Q: What does SevenNet-l3i5 (machine-learned potential) give for ordered CaZr$_{0.5}$Ti$_{0.5}$O$_{3}$ (C2/m, #12) (remark: doubtful: the cell and its end members may not have kept one structure)?
A: The mixing energy relative to CaTiO$_{3}$ and CaZrO$_{3}$ in the Imma structure is 11.65 meV per atom.